Computed values

We ran MACE-MPA-0+D3(BJ) (machine-learned potential) on Mo4SSeTe6 [Pm] (remark: without LO-TO splitting) and found that its highest optical phonon frequency at Γ is 358 1/cm.
When Li4H3O3I [P21/m, No. 11] is calculated with PBE, the static ε_r is 5.1.
When In2Sc5YN8 [R3m, No. 160] (under uniaxial strain of +1.5% in the [11-20] direction) is calculated with PBE, the reciprocal of the direction-averaged inverse hole effective mass is 0.441 m_0, the strain-induced change in total energy is 2.618 meV per atom and the axial stress under uniaxial loading (tensile positive) is 4.491 GPa.
We ran MACE-MPA-0 (machine-learned potential) on CuZr [Pm-3m] and found that its atomic volume is 17.5 A^3/atom.